crystal & system & functional & remark & result \\
\hline
W (110), bare & reaction MoCl5 → MoCl4* + Cl* at a full inhibitor layer of butylsilane (bound by SiH3(nBu) → SiC4H11* + ½ H2; 4.7 per nm²), surface cell area 1.48 nm² & r2SCAN+rVV10 & other bonds change too; the inhibitors move aside, over an unknown barrier & Bader charge of the reacting Mo atom at the transition state 1.32 e; Bader charge of the reacting Cl atom at the transition state -0.60 e \\
bare TiN(100) surface & H2 adsorbed on a full inhibitor layer of methanesulfonic acid (bound by MeSO3H → CH3SO3* + ½ H2; 5.6 per nm²), lateral cell area 1.78 nm², under 10 Pa of gas & transition-state theory on optB88-vdW//r2SCAN+rVV10 & r2SCAN+rVV10 missed its lab check on layers' densities and losses & common logarithm of the fraction of sites occupied by the intact molecule at equilibrium at 250 °C, disregarding reactions -7.4 \\
a-Si$_3$N$_4$ slab terminated by NH$_2$ (4.3 nm⁻²) and NH (4.3 nm⁻²) & reaction N-H* + Ru(EtCp)2 → N-Ru(EtCp)* + EtCpH (Ru(EtCp)2 = bis(ethylcyclopentadienyl)ruthenium) at a full inhibitor layer of (3-aminopropyl)triethoxysilane (bound by APTES → SiC9H22NO3* + H*; 1.7 per nm²), surface cell area 1.16 nm² & optB88-vdW//r2SCAN+rVV10 & not checked against measurements; an unconfirmed saddle; its edge-sharing tetrahedra may be unusually reactive; one patch of a glass that a learned potential made; the reference layer relaxed to a lower form; the slab has a lower form & TS energy relative to separated reactants 1.58 eV; energy barrier with respect to the adsorbed state 2.76 eV; change in transition-state energy due to the inhibitor (inhibited − uninhibited, most favorable site on each) 0.28 eV \\
bare TaN(100) (cubic, distorted) & reaction Ru(EtCp)2 → C14H17Ru* + H* (by C-H scission, with the H going to the surface's N; Ru(EtCp)2 = bis(ethylcyclopentadienyl)ruthenium), lateral cell area 1.54 nm², under 10 Pa of gas & transition-state theory on r2SCAN+rVV10 & this method missed its lab check on sticking probabilities; a structure isn't fully relaxed; the ideal slab's distortion is peculiar to this cell; the product can fall back, so it assumes a further step that takes 1 s; with estimated vibrations & log10 of the site-normalized net reaction rate in s⁻¹ at 150 °C, with competing channels neglected -10.9; log10 of the site-normalized net reaction rate in s⁻¹ at 250 °C, with competing channels neglected -11.2; log10 of the site-normalized net reaction rate in s⁻¹ at 350 °C, with competing channels neglected -11.5; log10 of the site-normalized net reaction rate in s⁻¹ at 450 °C, with competing channels neglected -11.8 \\
Cu (111), bare & reaction RuO4 → RuO3* + O* at a full inhibitor layer of isopropanol (bound by iPrOH → C3H7O* + ½ H2; 3.4 per nm²), less one molecule per cell,, surface cell area 1.48 nm² & r2SCAN+rVV10 & - & length of the reacting Ru–O bond in the transition-state structure 2.53 Å; length of the reacting Ru–Cu bond in the transition-state structure 2.62 Å; length of the reacting O–Cu bond in the transition-state structure 1.91 Å \\
amorphous Al2O3 with 7.2 OH per nm² & reaction WF6 → WF5* + F* at a full inhibitor layer of (dimethylamino)trimethylsilane (bound by SiMe3(NMe2) + H* → SiC3H9* + C2H7N; 2.7 per nm²), 1.11 nm² cell & optB88-vdW//r2SCAN+rVV10 & not checked against measurements; one patch of a glass that a learned potential made; the slab has a lower form & TS energy relative to separated reactants 0.83 eV; energy barrier with respect to the adsorbed state 1.35 eV; change in transition-state energy due to the inhibitor (inhibited − uninhibited, most favorable site on each) 2.13 eV; reaction energy to the adsorbed products, relative to the separated reactants 0.63 eV \\
Ru (0001), bare & reaction Si(OH)(OtBu)3 → Si(OH)(OtBu)2* + OtBu* (Si(OH)(OtBu)3 = tris(tert-butoxy)(hydroxy)silane) at a full inhibitor layer of butanethiol (bound by BuSH → C4H9S* + ½ H2; 5.7 per nm²), lateral cell area 1.57 nm², under 10 Pa of gas & transition-state theory on r2SCAN+rVV10 & not checked against measurements; a surface atom is drawn up, over an unknown barrier; from a constrained structure, not a true saddle; the final products' energy is unknown; with estimated vibrations & log10 of the site-normalized net reaction rate in s⁻¹ at 150 °C, with competing channels neglected -85.0; log10 of the site-normalized net reaction rate in s⁻¹ at 250 °C, with competing channels neglected -69.6; log10 of the site-normalized net reaction rate in s⁻¹ at 350 °C, with competing channels neglected -59.0 \\
Si(100)-(2×1), with one NH2 and one H on each dimer, and every NH2 on the same side of the row & reaction Si-H* + RuCp2 → Si-Ru(C5H5)* + CpH (RuCp2 = bis(cyclopentadienyl)ruthenium), 1.18 nm² cell & optB88-vdW//r2SCAN+rVV10 & not checked against measurements & reaction energy to the adsorbed products, relative to the separated reactants 1.14 eV; overall energy change of reaction from isolated reactants to isolated products 1.57 eV; net reaction energy with reactants and products at infinite separation and the surface annealed 1.46 eV; ΔE$_{des}$ (gaseous product) 0.43 eV \\
amorphous HfO$_2$ surface bearing 6.7 OH groups per nm² & diethylzinc adsorbed on a full inhibitor layer of aniline (bound by aniline + OH* → C6H6N* + H2O; 4.2 per nm²), surface cell area 1.19 nm² & r2SCAN+rVV10 & one patch of a glass that a learned potential made & shortest Zn–C distance between the molecule and an inhibitor (Zn in the molecule, C in the inhibitor) 3.04 Å; vertical position of the precursor's Zn atom relative to the topmost non-hydrogen atom of the unperturbed layer, positive above 0.0 Å; net QTAIM (Bader) charge of the adsorbed species -0.03 e \\
amorphous WO3 with 4.1 OH per nm² (a model of tungsten's native oxide), carrying the product of MoO2(acac)2 → MoO2(acac)* + acac* & reaction MoO2(acac)* + H2 → (MoO2(acac)·H2)* (with its H-H bond parted), 1.46 nm² cell & r2SCAN+rVV10 & one patch of a glass that a learned potential made; other bonds change too; the path was followed in a higher electronic state; the precursor's own reaction is doubtful & length of the new H-O bond in the product (shorter of two) 0.97 Å; length of the new H-O bond in the product (longer of two) 0.97 Å \\
hydroxylated α-cristobalite SiO$_2$(101) (4.9 single silanols/nm²) & reaction O-H* + MoCl5 → O-MoCl4* + HCl, lateral cell area 1.63 nm², under 10 Pa of gas & transition-state theory on optB88-vdW//r2SCAN+rVV10 & r2SCAN+rVV10 missed its lab check on sticking probabilities; a lower path may exist; a proton moves first, over the path's highest saddle & base-10 logarithm of the reactive sticking coefficient, 250 °C -1.6 \\
clean CoSi$_2$(111) terminated by a Si-Co-Si trilayer & reaction [C6H5N]H* + Hf(NMe2)4 → [C6H5N]Hf(NMe2)3* + HNMe2 (Hf(NMe2)4 = tetrakis(dimethylamido)hafnium) at a full inhibitor layer of aniline (bound by aniline → C6H6N* + H*; 3.6 per nm²), surface cell area 1.10 nm² & optB88-vdW//r2SCAN+rVV10 & not checked against measurements; from a constrained structure, not a true saddle & TS energy relative to separated reactants 4.78 eV; energy barrier with respect to the adsorbed state 5.78 eV \\
Co (0001), bare & HfCl4 adsorbed on a full inhibitor layer of butylphosphonic acid (bound by BuPO3H2 → PC4H10O3* + ½ H2; 5.4 per nm²), lateral cell area 1.47 nm², under 10 Pa of gas & transition-state theory on r2SCAN+rVV10 & not checked against measurements; with estimated vibrations & common logarithm of the fraction of sites occupied by the intact molecule at equilibrium at 250 °C, disregarding reactions -10.1 \\
w-CoO(0001) with a bridging OH density of 5.7 × 10¹⁴ cm⁻² (Co native oxide model) & reaction O-H* + Ru(EtCp)2 → O-Ru(EtCp)* + EtCpH (Ru(EtCp)2 = bis(ethylcyclopentadienyl)ruthenium) at a full inhibitor layer of (dimethylamino)trimethylsilane (bound by SiMe3(NMe2) + H* → SiC3H9* + C2H7N; 2.8 per nm²), lateral cell area 1.40 nm², under 10 Pa of gas & transition-state theory on r2SCAN+rVV10 & not checked against measurements; from a constrained structure, not a true saddle; with estimated vibrations & log10 of the frequency factor for reaction of the adsorbed molecule in s⁻¹ at 250 °C 13.3; decadic logarithm of the rate coefficient in s⁻¹ for reaction out of the adsorbed state at 250 °C -39.4 \\
bare (001) face of TiSi$_2$ in the C54 structure (Strukturbericht notation) & reaction C4H7O* + H2O → butanal + OH* at a full inhibitor layer of butanal (bound by butanal → C4H7O* + H*; 3.8 per nm²), surface cell area 1.57 nm² & r2SCAN+rVV10 & this method missed its lab check on layers' densities and losses; the slab has a lower form & reaction energy to the adsorbed products, relative to the separated reactants -1.00 eV; overall energy change of reaction from isolated reactants to isolated products 0.36 eV; ΔE$_{des}$ (gaseous product) 1.36 eV \\
Rh (111), bare & reaction C4H9S* → C4H9* + S* at a full inhibitor layer of butanethiol (bound by BuSH → C4H9S* + ½ H2; 7.0 per nm²), surface cell area 0.99 nm² & r2SCAN+rVV10 & r2SCAN+rVV10's magnetism here may be an artefact & S–C separation at the saddle point for the bond that breaks 2.32 Å; lower bound for the imaginary normal-mode frequency of the first-order saddle point 153 cm-1 \\